DFT results

| formula | space group | case | method | remark | E_surf [J/m²] |
|---|---|---|---|---|---|
| triclinic Cd₅Li₆Sb₄Sn | P1 | (3-10) surface | r²SCAN+rVV10 | - | 0.6 |
| HoPdGa | Pnma | (210) surface | r2SCAN | - | 1.3 |
| hexagonal AlInS₃ | P6₁ | (11-20) surface | r2SCAN | - | 0.5 |
| hexagonal B₃Li₂Mg | P6₃/mmc | (21-30) surface | r²SCAN+rVV10 | - | 1.0 |
| rhombohedral Fe₁₆MnSi₈Ti₇ | R3m | (10-11) surface | r2SCAN | - | 2.6 |
| GeO2 | Pa-3 | (111) surface | r2SCAN | - | 1.0 |
| hexagonal GeOsSc | P-62m | (11-21) surface | r2SCAN | - | 1.9 |
| cubic CdOZr₃ | Pm-3m | (100) surface | r2SCAN | - | 1.4 |
| triclinic As₆Cd₃MgSb₂ | P1 | (010) surface | r²SCAN+rVV10 | - | 0.7 |
| cubic O₄Rh₂Zn | Fd-3m | (211) surface | r2SCAN | may be polar | 1.9 |
| orthorhombic N₄W₂Zr | Pbcn | (001) surface | r2SCAN | - | 2.7 |
| Mo2CH | R-3m | (10-11) surface | r2SCAN | - | 2.3 |